[r2SCAN meta-GGA] Mo [Im-3m], ordered alloy with Re on 1 of 16 Mo sites, neutral Mo15Re cell of symmetry Pm-3m, in tension along [100], other stresses relaxed: length of the most stretched Mo–Mo bond at 0% tensile strain = 3.148 Å, length of the most stretched Mo–Mo bond at 1% tensile strain = 3.180 Å, length of the most stretched Mo–Mo bond at 2.5% tensile strain = 3.229 Å, length of the most stretched Mo–Mo bond at 5% tensile strain = 3.310 Å, length of the most stretched Mo–Mo bond at 7.5% tensile strain = 3.393 Å, length of the most stretched Mo–Mo bond at 10% tensile strain = 3.476 Å